Al2In2NP3 [Pmm2, No. 25], neutral Al vacancy, relative to the pure elements, supercell of 32 atoms
functional: r2SCAN+rVV10
formation energy: 5.70 eV